Sr2Sn(100) [Pnma] covered by HfSi(210) [Pnma] by r²SCAN+rVV10 -> shortest distance across 2.92 Å, interface dipole 2.05 eV
Ag(001)–Si-terminated La2SiO5(010) interface by r²SCAN+rVV10 (remark: this method failed a lab check: a work of adhesion's change between two substrates) -> work of separation 0.69 J/m², work of adhesion (at most twice the metal's surface energy) 0.69 J/m², contact angle 118 degrees
Cmcm ScSi(010) on Pnnm InS(100) by r²SCAN+rVV10 -> shortest distance across 2.52 Å, interface dipole -3.44 eV
vertical HfSe2/BiClTe heterostructure of monolayers by r²SCAN+rVV10 -> binding energy 12.46 meV/Å², spacing 3.566 Å, interface dipole 0.069 eV
Sn in place of Ge or Si at the interface of SiO2 on Si0.75Ge0.25(001), 1.66×10¹⁴ per cm² by HSE (remark: energies inside the oxide are probably several eV too high; an idealized interface; this method failed its lab check) -> energy relative to the main interface site (in place of Si, in the interior of Si0.75Ge0.25) 0.11 eV, energy relative to the main interface site (in place of Si, in the third atomic layer of Si0.75Ge0.25) 0.06 eV, energy relative to the main interface site (in place of Ge, in the third atomic layer of Si0.75Ge0.25) 0.00 eV, energy relative to the main interface site (in place of Si, in the interior of SiO2) 4.46 eV
TiAl on SiGe(001) by r²SCAN -> interface energy 0.45 J/m²
1L α-In2Se3 (tetrahedral In down)/Sc(10-10) interface by r²SCAN+rVV10 (remark: the sheet didn't stay whole) -> unrelaxed work of separation 7.424 J/m², spacing 0.509 Å, work function of the contact 3.667 eV, change of vacuum level on adding the sheet 1.633 eV
InAs(110) [F-43m]/LiO(11-20) [P63/mmc] heterojunction by r²SCAN+rVV10 with HSE06 band edges -> valence offset (film less substrate) 2.39 eV, conduction offset (film less substrate) -1.68 eV